gas-phase oxygen transfer Pt(acac)2 + N2O → PtO(acac)2 + N2, acac: acetylacetonate by ωB97X-D3(BJ) -> Hirshfeld atomic charge on platinum in reactant 1 0.34 e, separation between the N and O atoms of the second reactant's reacting bond 1.18 angstrom, Mayer bond order in reactant 2 of the N–O bond involved in the reaction 1.74, N Hirshfeld charge (reaction site, second reactant) 0.22 e